Calculated properties

1. Ti2Pd3NiGe3 (Amm2): r2SCAN meta-GGA D(E) averaged from about 0.2 eV below to about 0.2 eV above E_F 0.858 states/eV per atom
2. NbCo2Ag (Fm-3m): AM05+SOC D(E) averaged from about 0.2 eV below to about 0.2 eV above E_F 0.466 states/eV per atom
3. CrFe5Si2 (I4/mmm): GGA-PBEsol (remark: doubtful) D(E) averaged from about 0.2 eV below to about 0.2 eV above E_F 0.926 states/eV per atom, spin polarisation in the vicinity of the Fermi level 2.30 %, modulus of rigidity (Hill average) 119.3 GPa, E_Hill 308.3 GPa, elastic stiffness c11 416.5 GPa, elastic stiffness c12 69.74 GPa
4. ZrNiSi2 (Cmcm): r2SCAN+rVV10 D(E) averaged from about 0.2 eV below to about 0.2 eV above E_F 0.198 states/eV per atom
5. NbPt2SSe5 (Cm): HSE06+D3(BJ) D(E) averaged from about 0.2 eV below to about 0.2 eV above E_F 0.207 states/eV per atom
6. Hf2PtGe (P21/m): r2SCAN-L D(E) averaged from about 0.2 eV below to about 0.2 eV above E_F 0.596 states/eV per atom
7. alpha-Ti: GGA-PBEsol D(E) averaged from about 0.2 eV below to about 0.2 eV above E_F 1.130 states/eV per atom, average Fermi velocity 2.486 10⁵ m/s
8. Y3RuSn3Ge2 (P-62m): optB88-vdW D(E) averaged from about 0.2 eV below to about 0.2 eV above E_F 0.552 states/eV per atom
9. La2PdCdSb2O2 (P-4m2), on the lattice of La2PdZnSb2O2: HSE06 hybrid DFT D(E) averaged from about 0.2 eV below to about 0.2 eV above E_F 0.191 states/eV per atom
10. Ta8In (I4/mmm): AM05 D(E) averaged from about 0.2 eV below to about 0.2 eV above E_F 0.985 states/eV per atom
11. AgBi (Cmcm), constrained to the AgSn lattice: rSCAN D(E) averaged from about 0.2 eV below to about 0.2 eV above E_F 0.372 states/eV per atom, average Fermi velocity 10.80 10⁵ m/s
12. CoNiSi2 (Pmc21), +1% equibiaxial strain in (001): WC D(E) averaged from about 0.2 eV below to about 0.2 eV above E_F 0.336 states/eV per atom
13. Fe3Sn2 (R-3m), at 1.5 gigapascals: mBEEF D(E) averaged from about 0.2 eV below to about 0.2 eV above E_F 0.422 states/eV per atom, spin polarisation in the vicinity of the Fermi level -1.54 %, largest single-site spin moment (m_max) 2.369 μ_B [measured: Fe3Sn2 (rhombohedral, R-3m) at ambient pressure: ordered moment = 2.02 μB (for Fe, 4.2 K)]
14. Sr2CoGe (R3m), +1% [0001] uniaxial strain: GGA-PBEsol D(E) averaged from about 0.2 eV below to about 0.2 eV above E_F 1.025 states/eV per atom
15. VReFe4 (F-43m): SCAN (remark: doubtful) D(E) averaged from about 0.2 eV below to about 0.2 eV above E_F 1.138 states/eV per atom, spin polarisation in the vicinity of the Fermi level -28.21 %, largest single-site spin moment (m_max) 2.369 μ_B
16. NbMnPd6 (P4/mmm), at 10 gigapascals: OFR2 D(E) averaged from about 0.2 eV below to about 0.2 eV above E_F 0.332 states/eV per atom, spin polarisation in the vicinity of the Fermi level 25.76 %, largest single-site spin moment (m_max) 4.018 μ_B
17. Ca2PdAu3In2 (P3m1): GGA-PBEsol D(E) averaged from about 0.2 eV below to about 0.2 eV above E_F 0.474 states/eV per atom
18. Co3CuTi2 (P3m1), at 4.5 gigapascals: r2SCAN meta-GGA D(E) averaged from about 0.2 eV below to about 0.2 eV above E_F 0.846 states/eV per atom, spin polarisation in the vicinity of the Fermi level -40.77 %, largest single-site spin moment (m_max) 1.747 μ_B
19. Hf2Cu2GeSiAs2 (P-4m2): HSE06 hybrid DFT D(E) averaged from about 0.2 eV below to about 0.2 eV above E_F 0.116 states/eV per atom
20. CaMgAu2Si2 (P-3m1), on the lattice of CaMgPd2Si2: GGA-PBEsol D(E) averaged from about 0.2 eV below to about 0.2 eV above E_F 0.315 states/eV per atom
21. delta-Al3Ni2 (P-3m1), +1.5% shear strain between [1-100] and [0001]: rMS-RPBEl D(E) averaged from about 0.2 eV below to about 0.2 eV above E_F 0.262 states/eV per atom, strain energy per atom 0.851 meV per atom, σ_shear 1.359 GPa
22. CoGe2 (C2/m), +3% equibiaxial strain in (001): HSE06 hybrid DFT D(E) averaged from about 0.2 eV below to about 0.2 eV above E_F 0.379 states/eV per atom
23. Nb2AlC MAX phase (P63/mmc), +1.2% shear strain between [1-100] and [11-20]: WC D(E) averaged from about 0.2 eV below to about 0.2 eV above E_F 0.401 states/eV per atom
24. L1₂-ordered Pt3Ag, -0.5% [110] uniaxial strain: DFT-LDA (remark: doubtful) D(E) averaged from about 0.2 eV below to about 0.2 eV above E_F 0.948 states/eV per atom
25. W2RuCo5 (Amm2), +1.5% [010] uniaxial strain: DFT-LDA D(E) averaged from about 0.2 eV below to about 0.2 eV above E_F 0.870 states/eV per atom, strain energy per atom 3.633 meV per atom, uniaxial stress (+ tensile, − compressive) 6.347 GPa
26. MgSc2Ir (P4/mmm), +0.5% equibiaxial strain in (110): r2SCAN meta-GGA D(E) averaged from about 0.2 eV below to about 0.2 eV above E_F 0.529 states/eV per atom, average Fermi velocity 4.399 10⁵ m/s, strain energy per atom 0.239 meV per atom, half-trace of the in-plane stress tensor (compression negative) 0.508 GPa
27. HfTi2Cr2N5 (R3m), -3.6% biaxial strain in the (10-10) plane: TASK D(E) averaged from about 0.2 eV below to about 0.2 eV above E_F 0.277 states/eV per atom, spin polarisation in the vicinity of the Fermi level -1.23 %, largest single-site spin moment (m_max) 2.840 μ_B
28. Zr2NbCo2 (Immm): HISS D(E) averaged from about 0.2 eV below to about 0.2 eV above E_F 0.566 states/eV per atom, modulus of rigidity (Hill average) 44.89 GPa, E_Hill 123.8 GPa, ν_VRH 0.379, aggregate compressional wave velocity V_P 5.396 km s⁻¹, isotropic aggregate V_S 2.386 km s⁻¹
29. Zr2TiS2Se4 (P3m1), -2% equibiaxial strain in (0001): r2SCAN+D3(BJ) D(E) averaged from about 0.2 eV below to about 0.2 eV above E_F 0.114 states/eV per atom, strain energy per atom 8.907 meV per atom, half-trace of the in-plane stress tensor (compression negative) -3.007 GPa
30. Sc4BiTeSeS (P2/m): optB88-vdW D(E) averaged from about 0.2 eV below to about 0.2 eV above E_F 0.539 states/eV per atom
31. Mn2Pd3Ni (C2/m): GGA-PBEsol D(E) averaged from about 0.2 eV below to about 0.2 eV above E_F 0.726 states/eV per atom, spin polarisation in the vicinity of the Fermi level -15.46 %, largest single-site spin moment (m_max) 3.727 μ_B
32. Sr2Zn2InGa5 (C2): HSE06 hybrid DFT D(E) averaged from about 0.2 eV below to about 0.2 eV above E_F 0.250 states/eV per atom